| Compound | Symmetry | Functional | Magnitude of d$_{33}$ along [001] [pC/N] |
|---|---|---|---|
| Na3 O4 P1 | Pmn2$_{1}$ | r²SCAN, for one domain at 0 K | 12.8 |
| Bi24 O41 V2 | P222 | r²SCAN, for one domain at 0 K | 0.0 |